Computed values

Crystal	Symmetry	Method	Elastic shear modulus [GPa]	E [GPa]
HfGeSe	P4/nmm	r²SCAN	78.1	191